DFT results

Calculations on RbNa2Au3Bi2 [No. 166] with SevenNet-l3i5+D3(BJ) (machine-learned potential) yield an enthalpy of formation of -0.33 eV atom⁻¹.